Computed values

gas-phase DEA reaction HfOF2 + e⁻ → HfF2 + O⁻; CCSD(T)//ωB97X-D3(BJ) (remark: not checked against measurements; the spin-orbit correction may lower a closed shell slightly too much); thermochemical threshold energy at 0 K: 5.35 eV
α-silicon nitride (space group P31c, no. 159), arsenic dopant on a silicon site, Wyckoff position 6c, 4-fold coordinated by N, mean distance 1.74 Å, elemental reservoirs; r2SCAN with HSE06 band edges (remark: not checked against measurements); formation energy with Fermi level in mid gap: 5.53 eV; most stable charge with Fermi level in mid gap: 1 e
P42/nmc tetragonal HfO2, Gd on 6.25% of cation sites, compensating O vacancies on 1.56% of O sites, Hf30Gd2O63 SQS supercell, one configuration, matched to the polar phase's (111) plane at 0% biaxial strain, own lowest-energy orientation; r2SCAN+rVV10 (remark: this method missed its lab check; the tetragonal cell is distorted, and is tetragonal only on average); mean static permittivity (at fixed strain): 33.1; static permittivity normal to the film (at fixed strain, with its fourfold axis at about 55° to the film's normal): 29.5; lowest principal static permittivity (at fixed strain): 21.4; middle principal static permittivity (at fixed strain): 32.5; highest principal static permittivity (at fixed strain): 45.3
Fe diffusion along the Σ9 (221)[1-10] symmetric tilt grain boundary in fcc Cu; DFT-PBEsol (remark: the same calculation in r2SCAN missed its lab check); migration barrier of the pair of substitutional Fe and a vacancy on Cu sites (along [1-10]): 0.45 eV; migration barrier of the pair of substitutional Fe and a vacancy on Cu sites (along [11-4]): 0.45 eV; migration barrier of the Fe interstitial or interstitialcy (along [1-10]): 0.32 eV; migration barrier of the Fe interstitial or interstitialcy (along [11-4]): 0.59 eV
wz-Ga0.75Sc0.25N with a cation-site Y concentration of 2.08%, zero external stress, single Ga35Sc12YN48 SQS cell, concerted ferroelectric switching via layered hexagonal geometry; DFT-r2SCAN; spontaneous polarization (half the charge switched along c): 119.7 μC/cm²
InGaZnO4 (space group P2/m), N on O's site next to a vacancy of In, Ga and Zn ordered in rows, charge +2, C1 symmetry, atom: the defect's N, with 2 O as neighbours; DFT-r2SCAN; bond angle O-N-O: 112 degrees
cubic aluminum arsenide, lithium dopant on an aluminum site; DFT-r2SCAN; distance from the Li atom to its nearest neighbour, As (charge -1): 2.42 Å; displacement of the Li atom from the lattice site (charge -1): 0.05 Å; distance from the Li atom to its nearest neighbour, As (charge -2): 2.42 Å; displacement of the Li atom from the lattice site (charge -2): 0.08 Å
gaseous GeMeCl3, name: trichloro(methyl)germane; binary-encounter-Bethe (BEB) theory on Hartree-Fock orbitals with an ωB97M-V threshold (remark: not checked against measurements); electron-impact ionization rate coefficient (Maxwellian electrons, kT = 2 eV): 1.8e-16 m³/s; electron-impact ionization rate coefficient (Maxwellian electrons, kT = 3 eV): 2e-15 m³/s; electron-impact ionization rate coefficient (Maxwellian electrons, kT = 5 eV): 1.6e-14 m³/s; electron-impact ionization rate coefficient (Maxwellian electrons, kT = 10 eV): 9.4e-14 m³/s
Mo in place of one Pt atom 4.6 Å below the Pt(111) surface; rev-vdW-DF2; height of Mo above the clean surface's top atoms: -4.56 Å; displacement of Mo from the lattice site: 0.02 Å; distance from Mo to the nearest Pt: 2.72 Å; Bader charge of Mo: 1.23 e; largest displacement of a host atom: 0.06 Å
pristine Mo(110), reaction Ru(EtCp)2 → Ru(EtCp)* + EtCp* (Ru(EtCp)2 = bis(ethylcyclopentadienyl)ruthenium) at a full inhibitor layer of acetylacetone (enol) (bound by Hacac → C5H7O2* + ½ H2; 3.3 per nm²), simulation cell cross-section 1.54 nm²; optB88-vdW//r2SCAN+rVV10 (remark: not checked against measurements; a surface atom is drawn up, over an unknown barrier; from a constrained structure, not a true saddle; its electronic state is in doubt); transition-state energy (relative to the separated reactants): 5.57 eV; activation barrier (from the adsorbed state): 6.38 eV; shift of the transition-state energy by the inhibitor (inhibited less uninhibited surface, each at its best site): 7.74 eV
gas-phase dissociative electron attachment e⁻ + c-C3F6O → C2F3O (SMILES F[C]1OC1(F)F) + CF3⁻, parent molecule: hexafluoropropylene oxide; ωB97M-V//ωB97X-D3(BJ) (remark: not checked against measurements); thermochemical threshold energy at 0 K: 2.44 eV
Ti(OiPr)4 adsorbed on bare TiN(100), coverage 0.56 per nm², intact; vdW-DF2 (remark: the same calculation in r2SCAN+rVV10 missed its lab check); adsorption energy (negative if bound): -3.25 eV
pristine RuAl(110), reacted MgCp2 (split into C5H5Mg (on Al and Ru) and C5H5 (on Ru)), coverage 1.00 × 10¹⁴ cm⁻²; r2SCAN on r2SCAN+rVV10 geometries (remark: other products may be lower); work function with the adsorbate: 4.33 eV
amorphous form of Ga2O3, O atom (neighbours Ga at 1.83 Å (which has 4 O), Ga at 1.87 Å (5 O), Ga at 2.19 Å (5 O)), defect-free, melt-quenched sample 3, broadened by 1 eV, energy scale aligned to the experimental peak of ZnO; r2SCAN with half a core hole (remark: such values missed their lab check; a learned potential made the glass); onset of the O K-edge absorption (where the cross-section reaches 0.25 Mb): 532.26 eV; centroid of the O K-edge absorption (over 528 to 548 eV): 539.22 eV; peak energy of the O K-edge absorption (1st of 5 peaks): 535.0 eV; peak energy of the O K-edge absorption (2nd of 5 peaks): 540.1 eV; peak energy of the O K-edge absorption (3rd of 5 peaks): 542.3 eV; peak energy of the O K-edge absorption (4th of 5 peaks): 545.0 eV
diamond-cubic Ge (space group Fd-3m), C on Ge's site next to Si on Ge's site, at the measured lattice, charge 0, atom: C with 1 Si at 1.98 Å and 3 Ge at 2.12 Å, part of the defect; DFT-r2SCAN; Bader charge of C (ground state): -1.48 e
gaseous Ga(allyl)3, name: tris(allyl)gallium; ωB97X-D3(BJ); zero-point energy: 5.747 eV
OH-terminated amorphous Al2O3 (7.2 OH nm⁻²), reaction W(CO)6 → W(CO)5* + CO at a full inhibitor layer of (dimethylamino)trimethylsilane (bound by SiMe3(NMe2) + H* → SiC3H9* + C2H7N; 2.7 per nm²), simulation cell cross-section 1.11 nm²; r2SCAN+rVV10 (remark: not checked against measurements; one patch of a glass that a learned potential made; the slab has a lower form); transition-state energy (relative to the separated reactants): 2.24 eV; activation barrier (from the adsorbed state): 2.87 eV; shift of the transition-state energy by the inhibitor (inhibited less uninhibited surface, each at its best site): 1.71 eV; reaction energy (from the separated reactants to the adsorbed products): 2.00 eV; reaction energy (from the separated reactants to the separated products): 1.35 eV
the gas-phase reaction Pt(CO)3(py) → Pt(CO)3 + pyridine, py: pyridine; r2SCAN-D4//PBE0-D3(BJ) (remark: not checked against measurements); bond dissociation enthalpy at 298 K: 32.8 kJ/mol
single gas-phase pair of neutral Ba and Hf atoms, lowest electronic state found, positive when Hf carries the partial positive charge; scalar-relativistic r2SCAN; dipole moment (0.4 Å apart): 0.19 D; dipole moment (0.45 Å apart): 5.30 D; dipole moment (0.5 Å apart): 1.91 D; dipole moment (0.6 Å apart): -2.82 D; dipole moment (0.7 Å apart): -5.10 D; dipole moment (0.8 Å apart): -6.27 D
gas-phase dissociative ionization e⁻ + 1-C4F8 → CF2CFCF2 + CF3⁺ + 2 e⁻, parent molecule: octafluoro-1-butene; PBE0-D3(BJ)//ωB97X-D3(BJ); thermochemical threshold energy at 0 K: 12.45 eV
copper cluster (n = 6) on a bare monoclinic-phase HfO2(-111) substrate, lowest-energy structure found, unreacted with the surface; DFT-PBEsol (remark: the same calculation in r2SCAN+rVV10 missed its lab check); binding energy per atom against isolated adatoms (positive if bound): 1.40 eV; energy to detach one atom as an isolated adatom: 2.01 eV; energy per atom relative to the bulk metal: 1.21 eV; binding energy per atom against free atoms (positive if bound): 2.86 eV; energy to split into adsorbed clusters of 4 and 2 atoms: 1.74 eV; energy to split into adsorbed clusters of 3 and 3 atoms: 2.58 eV
gas-phase reaction SiI3OCH(CH3)2 → SiI2OCH(CH3)2 + I; RPBE//PBE0-D3(BJ) (remark: not checked against measurements); reaction enthalpy at 298 K: 241.0 kJ/mol
hcp cobalt, substitutional beryllium impurity; RPBE; local moment on the solute: -0.1 μB; change in the total moment from the defect: -2.3 μB
a stack of MoS2, WS2 and WS2 (bottom to top) in AbA BcB AbA stacking, sites lettered from the bottom, anions in capitals, strained to a common lattice; DFT (LDA) (remark: not checked against measurements; the LDA lacks long-range dispersion); interlayer binding energy (per interface): 12.19 meV/Å²
amorphous In-Ga-Zn-O (In:Ga:Zn = 2:1:2), In atom (bonded to 6 O; 3.94 Å from the defect) at an O vacancy (charge 0; the missing O was bonded to 2 Ga and 1 Zn; nearest metals Ga at 1.4 Å, Ga at 1.7 Å, Zn at 2.0 Å, Zn at 3.0 Å and In at 3.2 Å); DFT-r2SCAN (remark: not checked against measurements; a learned potential made the glass; with the core hole its sign may differ); initial-state In 1s binding-energy shift (relative to its element's mean in the defect-free film): -0.22 eV; initial-state In 1s binding-energy shift (relative to the same atom without the defect): -0.06 eV
ligand-exchange pathway from RhCl(CO)2 + AlH(CH3)2 to RhH(CO)2 + Al(CH3)2Cl in the gas phase; CCSD(T)//ωB97X-D3(BJ) (remark: not checked against measurements; its basis overbinds saddles with such heavy atoms, so the barrier is probably too low); transition-state enthalpy at 298 K (relative to the separated reactants, singlet path, step 2 of 2): -196.4 kJ/mol
Ru(CH3C(O)CHC(CH2)O)(acac)* → Ru(acac)* + CH3C(O)CHC(CH2)O* on the Ru(0001) surface, acac: acetylacetonate; harmonic transition-state theory on r2SCAN+rVV10//rev-vdW-DF2 (remark: the same calculation in rev-vdW-DF2 missed its lab check on barriers; the barrier may be too low, as DFT didn't follow the whole path; DFT didn't follow the whole path; an earlier saddle may be higher); log10 of the forward rate constant in s⁻¹ (200 °C): -1.2; log10 of the forward rate constant in s⁻¹ (300 °C): 1.3; log10 of the forward rate constant in s⁻¹ (400 °C): 3.1; log10 of the backward rate constant in s⁻¹ (300 °C, per site at unit coverages): 3.0
gas-phase reaction IrCp(CO)(PH3) → IrCp(CO) + PH3; CCSD(T)//PBE0-D3(BJ) (remark: not checked against measurements; a ground state's spin is unsure); bond dissociation enthalpy at 298 K: 251.0 kJ/mol
one Pd adatom on freestanding intact graphene with the in-plane lattice expanded by 6% biaxially, activated state for permeation through the membrane; r2SCAN+rVV10; distance from the sheet's mid-plane: 0.79 Å; Bader charge of Pd: 0.48 e; Hirshfeld moment of Pd: 0.00 μB; net spin moment: 0 μB; shortest Pd-C distance: 1.91 Å; deformation energy of the sheet: 8.78 eV
gaseous Al(CH3)F2; PBE0-D3(BJ); Al-C distance (centre to ligand): 1.924 Å; Al-F distance (centre to ligand): 1.644 Å; intrinsic atomic orbital charge on the central Al: 1.58 e; Bader charge on the central Al: 2.46 e
interstitial Mo in a-C:H (36 at.% H), defect charge +2, E_F at mid-gap, mean over cells (lowest-energy site in each); HSE06 on r2SCAN geometries (remark: not checked against measurements; the glass is a bond-switching model; charge or spin leaves the guest in some cells); solution energy (against a free Mo atom): 0.38 eV
amorphous indium-zinc oxide (1:5 In:Zn), O atom (neighbours Zn at 1.97 Å (which has 4 O), Zn at 2.05 Å (4 O), Zn at 2.07 Å (4 O), In at 2.18 Å (3 O); 2.74 Å from the defect) at an O vacancy holding one H (charge 0; as H on metal; the missing O was bonded to 1 In and 2 Zn; nearest metals In at 1.7 Å, Zn at 2.2 Å, Zn at 2.5 Å, Zn at 2.6 Å and Zn at 3.1 Å); LAK on r2SCAN geometries (remark: a learned potential made the glass; this form is never the stable one in HSE06); net s spin on the atom (in its PAW sphere): 0.004 electrons; net p spin on the atom (in its PAW sphere): 0.072 electrons